Simulation summary

| Formula | Case | Functional | Remark | Reaction threshold energy from thermochemistry at 0 K [eV] |
|---|---|---|---|---|
| Br-atom loss on electron ionization of gaseous SnH₃Br (products: SnH₃⁺ + Br + 2 e⁻) | - | PBE0-D3(BJ)//ωB97X-D3(BJ) | not checked against measurements | 11.02 |
| the gas-phase dissociative electron attachment e⁻ + SiMe2I → SiMe2 + I⁻ | - | PBE0-D3(BJ)//ωB97X-D3(BJ) | not checked against measurements | -0.37 |
| the gas-phase dissociative electron attachment e⁻ + PH(OMe) → P(OMe) + H⁻ | - | CCSD(T)//ωB97X-D3(BJ) | not checked against measurements | 2.39 |
| the gas-phase dissociative ionization e⁻ + ZrI → Zr + I⁺ + 2 e⁻ | - | B2GP-PLYP-D3(BJ)//ωB97X-D3(BJ) | not checked against measurements; includes a large, rough spin-orbit shift; a ground state's spin is unsure; an atom's spin-orbit lowering may be too small | 13.59 |
| gas-phase dissociative ionization e⁻ + SiF3(NEt2) → SiF3⁺ + NEt2 + 2 e⁻ | - | ωB97M-V//ωB97X-D3(BJ) | not checked against measurements | 13.57 |
| Br-atom loss on electron ionization of gaseous PtBr₂(CO) (products: PtBr(CO)⁺ + Br + 2 e⁻) | - | ωB97M-V//ωB97X-D3(BJ) | not checked against measurements | 11.60 |
| ion-pair production in the gas phase (e + SiBrI → SiI⁺ + Br⁻ + e) | - | PBE0-D3(BJ)//ωB97X-D3(BJ) | not checked against measurements | 7.67 |
| gas-phase ion-pair formation e⁻ + InMe(NEtMe) → In(NEtMe)⁺ + CH3⁻ + e⁻ | - | CCSD(T)//ωB97X-D3(BJ) | not checked against measurements | 7.60 |
| gas-phase ion-pair formation e⁻ + TeH(SMe) → TeH⁻ + SMe⁺ + e⁻ | - | CCSD(T)//ωB97X-D3(BJ) | not checked against measurements | 9.24 |
| electron-impact fragmentation of HfF₄(CO) gas into the anion HfF₄⁻ and the cation CO⁺ | - | ωB97M-V//ωB97X-D3(BJ) | not checked against measurements | 14.13 |
| S⁺ fragment ion production via e⁻ + HCS → CH + S⁺ + 2e⁻ in the gas phase | - | ωB97M-V//ωB97X-D3(BJ) | not checked against measurements | 16.42 |
| gas-phase dissociative electron attachment e⁻ + Mg(EtCp)2 → Mg(EtCp) + EtCp⁻ | - | B2GP-PLYP-D3(BJ)//ωB97X-D3(BJ) | not checked against measurements | 1.72 |
| the gas-phase ion-pair formation e⁻ + Mo(NtBu)Br2 → Mo(NtBu)Br⁺ + Br⁻ + e⁻ | - | ωB97M-V//ωB97X-D3(BJ) | not checked against measurements | 7.60 |
| gas-phase ion-pair formation e⁻ + InMe3(SMe2) → InMe3⁻ + Me2S⁺ + e⁻ | - | B2GP-PLYP-D3(BJ)//ωB97X-D3(BJ) | not checked against measurements | 8.93 |
| ion-pair production in the gas phase (e + CFBr → CF⁺ + Br⁻ + e) | - | r²SCAN-D4//ωB97X-D3(BJ) | not checked against measurements | 8.96 |
| the gas-phase dissociative electron attachment e⁻ + Mo(MeCp)(CO)(NO) → Mo(MeCp)(CO) + NO⁻ | - | ωB97M-V//ωB97X-D3(BJ) | not checked against measurements; a ground state's spin is unsure | 2.91 |
| gas-phase ion-pair formation e⁻ + c-C4H6F2 → C4H5F2⁺ (SMILES FC1(F)[CH]CC1) (rearranged) + H⁻ + e⁻ | parent molecule: 1,1-difluorocyclobutane | CCSD(T)//ωB97X-D3(BJ) | not checked against measurements | 10.77 |
| the gas-phase dissociative electron attachment e⁻ + CF3C≡CF → C3F3 + F⁻ | parent molecule: tetrafluoropropyne | ωB97M-V//ωB97X-D3(BJ) | not checked against measurements | 1.65 |
| reaction AlF(NH₂)₂(g) + e⁻ → AlF(NH₂)(g) + NH₂⁻(g) | - | CCSD(T)//ωB97X-D3(BJ) | not checked against measurements | 3.89 |
| gas-phase ion-pair formation e⁻ + Ga(NEtMe)2 → Ga(NEtMe)⁺ + NEtMe⁻ + e⁻ | - | PBE0-D3(BJ)//ωB97X-D3(BJ) | not checked against measurements | 7.68 |
| gas-phase dissociative ionization e⁻ + Ta(NtBu)F → Ta(NtBu)⁺ + F + 2 e⁻ | - | PBE0-D3(BJ)//ωB97X-D3(BJ) | not checked against measurements; a ground state's spin is unsure | 12.86 |
| gas-phase dissociative ionization e⁻ + Ir(C5Me5)(cod) → Ir(cod)⁺ + C5Me5 + 2 e⁻ | cod: 1,5-cyclooctadiene | PBE0-D3(BJ)//ωB97X-D3(BJ) | not checked against measurements | 10.78 |
| the gas-phase dissociative ionization e⁻ + GeHMe2Cl → GeMe2Cl + H⁺ + 2 e⁻ | - | r²SCAN-D4//ωB97X-D3(BJ) | not checked against measurements | 17.00 |
| F⁺ fragment ion production via e⁻ + WHF₂ → WHF + F⁺ + 2e⁻ in the gas phase | - | B2GP-PLYP-D3(BJ)//ωB97X-D3(BJ) | not checked against measurements; a ground state's spin is unsure | 23.28 |